## LaNi2GeN in Cmcm, (100) surface, 5.5 Å film
vdW-DF-C09 results
computed VBM–CBM gap: 0.00 eV

## PbPdLa in P6̄2m, (101̄0) slab, 13.4 Å film
hybrid DFT (HSE06) results
computed VBM–CBM gap: 0.00 eV

## Al₈Si in I4/mmm, (101) slab, 3.6 Å film
r2SCAN+rVV10 results
computed VBM–CBM gap: 0.00 eV

## Ga₂InBaGe in C2, (100) slab, 4.8 Å film
DFT (r2SCAN) results
computed VBM–CBM gap: 0.00 eV

## ordered Ba₀.₅Sr₀.₅Cd₂ in F4̄3m
hybrid DFT (HSE06) results
computed VBM–CBM gap: 0.00 eV

## WZ aluminum arsenide
rSCAN results
computed VBM–CBM gap: 2.09 eV
expt.: AlAs (phase not stated): band gap 2.23 eV (4 K, indirect)

## PtCo₅Rh₂Ru₂ in C2/m
PBEsol+DMFT results
computed VBM–CBM gap: 0.00 eV

## In₂Ni₂Sr, (001)-oriented slab, about 10 Å thick (on the ordered crystal's own axes)
HISS+SOC results
computed VBM–CBM gap: 0.00 eV

## TlBeCl₃ in C2/m
r2SCAN+rVV10 results
computed VBM–CBM gap: 4.35 eV

## Ni₂CoMoSi₅ in Imm2, (010) slab, 7.6 Å film
optPBE-vdW results
computed VBM–CBM gap: 0.00 eV

## Ag2In2TeSe3 in C2
hybrid DFT (HSE06) results
computed VBM–CBM gap: 0.96 eV

## HgGeS, (112̄0)-oriented slab, about 9 Å thick, with Pb for the outermost Ge
hybrid DFT (HSE06) results
computed VBM–CBM gap: 0.89 eV

## ScAlGe, (100) film, about 8 Å thick (on the ordered crystal's own axes)
hybrid DFT (HSE06) results
computed VBM–CBM gap: 0.00 eV

## TiNH in P4/nmm
LAK results
computed VBM–CBM gap: 0.00 eV

## NbAgRb₂S₄, (010)-oriented slab, about 14 Å thick, with Te for the outermost S
vdW-DF-cx results
computed VBM–CBM gap: 1.22 eV

## NiFe₂As in I4/mmm, (100) slab, 7.0 Å film
PBEsol+DMFT results
computed VBM–CBM gap: 0.00 eV